Simulation summary

Fe$_2$CoPt (I4/mmm, #139); WC; local orbital moment on the most magnetic species: 0.077 μ_B
CrFeIr2 (Pmmm); r²SCAN (remark: doubtful: it relaxed to a cell whose proportions differ from the given one's by over 8%); local orbital moment on the most magnetic species: 0.078 μ_B; Voigt-Reuss-Hill Poisson ratio ν$_{VRH}$: 0.296; longitudinal wave velocity of the polycrystalline aggregate: 5.028 km/s; transverse acoustic velocity v$_T$ in polycrystalline form: 2.707 km/s; elastic Debye temperature θ$_D$: 377.5 K
YFeB (P4/nmm); PBEsol; local orbital moment on the most magnetic species: 0.021 μ_B; Voigt-Reuss-Hill Poisson ratio ν$_{VRH}$: 0.232; longitudinal wave velocity of the polycrystalline aggregate: 4.880 km/s; transverse acoustic velocity v$_T$ in polycrystalline form: 2.882 km/s; elastic Debye temperature θ$_D$: 380.8 K
Co3Ni (P-6m2); PBEsol; local orbital moment on the most magnetic species: 0.068 μ_B